crystal	symmetry	system	method	remark	result
SrMoCO2	P4/mmm	-	r2SCAN+rVV10	doubtful	mean density of states in a window of roughly ±0.2 eV centred on E_F 0.406 states/eV per atom
Ti3GaC	Pm-3m	(001)-plane biaxial strain: +3%, cell clamped out of plane	PBEsol	-	mean density of states in a window of roughly ±0.2 eV centred on E_F 0.686 states/eV per atom; energy relative to the unstrained structure 30.89 meV atom⁻¹; average in-plane normal stress (+ tensile, − compressive) 10.91 GPa